First-principles data

According to r2SCAN+D3(BJ), C₂H₆Cd (P2₁/c) has an electron band mass of 0.93 mₑ.
At the rVV10 level, C₂₀H₁₆Br₂ (P1̄) (-1.6% biaxial strain parallel to (001)) shows an electron band mass of 1.43 mₑ.